Simulation summary

## ScAgPdIn (F-43m, no. 216)
optB88-vdW results
calculated energy gap: 0.0 eV

## cubic ZnTe
HSE06 results
calculated energy gap: 2.2 eV
measured: band gap = 2.25 eV (zinc blende)

## In5GaP5As (P3m1, no. 156), +1% equibiaxial strain in (11-20)
HSE06 results
calculated energy gap: 0.8 eV

## Ti2SO2 (C2, no. 5)
PBEsol+DMFT results
calculated energy gap: 0.0 eV

## VGaF6 (R-3, no. 148)
r2SCAN results
calculated energy gap: 1.1 eV

## Be2HgZnTe4 (Cm, no. 8)
LDA results
calculated energy gap: 1.0 eV

## RbHS (P2_1/m, no. 11)
SOGGA results
calculated energy gap: 3.0 eV

## BaMo2O4 (Cmcm, no. 63)
HSE06 results
calculated energy gap: 0.0 eV

## InAlS3 (R3m, no. 160)
vdW-DF2 results
calculated energy gap: 1.3 eV

## Hf2GeN (P63/mmc), on the lattice of Ti2GeN
HSE03+SOC results
calculated energy gap: 0.0 eV

## Y2AuPd (Fm-3m, no. 225)
HSE06 results
calculated energy gap: 0.0 eV

## InGaY2N4 (R3m, no. 160), uniaxial [11-20] strain of +1.2%
HSE06 results
calculated energy gap: 1.7 eV

## PbSH2 (Cm, no. 8)
r²SCANh results
calculated energy gap: 2.4 eV

## Mg2ZrZn6 (P6/mmm, no. 191)
r2SCAN results
calculated energy gap: 0.0 eV

## HfZr2MoN4 (P-6m2, no. 187)
PBEsol+DMFT results
calculated energy gap: 0.0 eV

## Cs2SCl6 (Fm-3m, no. 225)
WC results
calculated energy gap: 2.3 eV

## YGe3 (Cmcm, no. 63), uniaxial [010] strain of -1%
v2-sregTM results
calculated energy gap: 0.0 eV

## NbMo4Si (Amm2, no. 38)
AM05 results
calculated energy gap: 0.0 eV

## Ag2CdGeS4 (I-42m, no. 121)
HSE06 results
calculated energy gap: 1.7 eV
measured: Ag2CdGeS4 (orthorhombic): band gap = 2.32 eV

## Ca3NbO4 (P2/c), on the lattice of Ca3VO4
HSE06 results
remark: doubtful: a missing or small moment may come from starting with too little spin, or none
calculated energy gap: 0.0 eV

## Ca3MgO4 (Cmmm, no. 65), uniaxial [001] strain of +1.6%
PBEsol results
calculated energy gap: 3.8 eV

## Zr3PtSe8 (P-3m1, no. 164), at a pressure of 3 GPa
LDA results
calculated energy gap: 0.0 eV

## Nb3W (Pm-3n, no. 223), strained +1.12% in shear between [001] and [110]
HSE06 results
calculated energy gap: 0.0 eV

## W2V4C5Si (P3m1, no. 156)
PBEsol results
calculated energy gap: 0.0 eV